{"formula": "RhCl(CO)₂ adsorbed on the Rh(211) surface precovered with 5.6 × 10^14 Al atoms/cm²", "case": "slab area 1.07 × 10⁻¹⁴ cm² per cell", "xc": "rev-vdW-DF2", "remark": "this method missed its lab check on clean surfaces; a ligand is bound by another atom than usual; an adsorbed state may be short-lived; it may split as it lands", "surface binding energy of the adsorbate, E_b (negative if bound) [eV]": -4.30, "adsorption energy penalty vs. the clean surface (positive = weaker binding) [eV]": 0.08}